DFT results

With BEEF-vdW, we obtain for an AgAuPdSn(1 1 0) slab (space group F-43m) (t_film = 18.4 Å) an electron work function of 4.7 eV.

Calculations on a neutral nickel vacancy defect (VNi) (5-fold site) in Ni5Ge3 (space group P63/mcm) (32-atom simulation cell) with r²SCAN yield an electronic DOS in a window of about ±0.4 eV centered on the Fermi energy of 0.409 states/eV per atom.

Calculations on a Rb2CaBr4(1 0 0) slab (space group C2/m) (t_film = 12.2 Å) with HSE yield an average nearest-neighbour interatomic distance of 3.064 Å, a separation of the film's two opposite outermost atomic planes of 10.33 Å and a minimum nearest-neighbour distance of 2.882 Å.

Calculations on platinum on the palladium site (PtPd) in Co5Pd (space group P-3m1) (12.5% Pt doping) with r²SCAN yield an electronic DOS in a window of about ±0.4 eV centered on the Fermi energy of 0.815 states/eV per atom, a degree of spin polarisation around EF of -67.40 %, a total magnetization of the cell of 73.62 μ_B and a max. atomic spin moment ms of 1.974 μ_B.

Calculations on the (010) surface of La2PtCuGe4 (space group Amm2) (8.7 Å film) with r²SCAN yield a surface energy σ of 1.2 J m-2.

Calculations on Ga substituting for Sn in TaFe2Sn (space group Fm-3m) (1 in 8) with PBEsol+DMFT (remark: not the ground state) yield a largest local d moment surviving at long times in the paramagnet of 0.863 μ_B and a maximum short-time (τ = 0) d-shell moment of 1.851 μ_B.

Calculations on a neutral selenium vacancy defect (VSe) (site 2 of 3) in ordered ZnS0.25Se0.75 (space group P3m1) (32-atom simulation cell) with r²SCAN yield a computed maximum gap around the Fermi energy of 1.674 eV and a computed E_LUMO − E_HOMO of 1.674 eV.

In the lab, Ni3Sn (P63/mmc) shows a formation enthalpy of -93.8 kJ/mol (LT, 298 K). Calculations on Ni3Sn (space group P63/mmc) with r²SCAN+rVV10 (remark: doubtful: it includes the strain energy of another functional's geometry) yield a ΔHf of -0.2 eV/atom.

Calculations on a SrZnCl4(0 0 1) slab (space group I41/a) (t_film = 14.3 Å) with SG4 yield an E_vac − E_CBM of 3.1 eV.

Calculations on gallium on the platinum site (GaPt) (next to 4 Al and 8 Pt) in ScPt6Al (space group P4/mmm) (site fraction 1/24) with SOGGA yield a ΔE_sub of -1.0 eV.

Calculations on the (010) surface of In3Al2P5 (space group Cm) (6.1 Å film) with HSE yield an E_vac − E_CBM of 4.6 eV.

With r²SCAN, we obtain for gallium on the zinc site (GaZn) in BeZnSi2As4 (space group I-4) (site fraction 1/4) a ΔE_sub of 1.0 eV.

Calculations on a neutral titanium vacancy defect (VTi) in Ti2NbCN2 (space group I4/mmm) (relative to the pure elements, supercell of 30 atoms) with r²SCAN+rVV10 yield an E_f of 3.5 eV.

Calculations on silicon on the carbon site (SiC) (site 3 of 3) in CrZrTaC3 (space group Imm2) (site fraction 1/15) with GGA-PBEsol (remark: doubtful: the result may have an error that comes from the set-up or the analysis) yield an avg. dopant–NN distance (6 neighbors) of 2.412 Å.

With WC, we obtain for an InSnBr3(11-20) slab (space group R-3) (t_film = 7.8 Å) an E_vac − E_CBM of 3.4 eV.

Calculations on Ni3Si4 (space group R-3m) with TM yield an electronic DOS in a window of about ±0.4 eV centered on the Fermi energy of 0.316 states/eV per atom.

Calculations on a substitutional manganese atom (MnSi) in hexagonal diamond silicon (site fraction 1/72) with SevenNet-0 (machine-learned potential) yield a ΔE_sub of 1.1 eV.

With r²SCAN+D3(BJ), we obtain for a 2D sheet of As2Se3 (arsenic selenide) (space group P-3m1) (2-layer) a hole effective mass (harmonic mean over directions) of 0.340 m_e.

With GGA-PBEsol, we obtain for a Hf2Pt3(0 0 1) slab (space group I4/mmm) (t_film = 21.8 Å) a computed band gap Eg of 0.0 eV.

With GGA-PBEsol, we obtain for a Ta3AsP2(11-20) slab (space group P-6m2) (t_film = 6.6 Å) a surface energy σ of 2.6 J m-2.

With optB86b-vdW, we obtain for Mn2FeGa (space group Fm-3m) an electronic DOS in a window of about ±0.4 eV centered on the Fermi energy of 1.039 states/eV per atom, a degree of spin polarisation around EF of 28.13 % and a max. atomic spin moment ms of 2.570 μ_B.

With r²SCAN, we obtain for BaMgO2 (space group Pnma) a transverse sound velocity vt of the polycrystalline aggregate of 2.977 km s⁻¹ and a θD^el of 394.7 K.

With GGA-PBEsol, we obtain for Pd8Al7Ir (space group P1) (middle pair) (remark: doubtful: the average over energy may be far from the value at the Fermi level itself, and can even change the other way) an electronic DOS in a window of about ±0.4 eV centered on the Fermi energy of 0.396 states/eV per atom.

Calculations on phosphorus on the silicon site (PSi) in a sheet of SiC (silicon carbide) (6.25% P doping) with GGA-PBEsol yield an E_vac − E_CBM of 3.0 eV.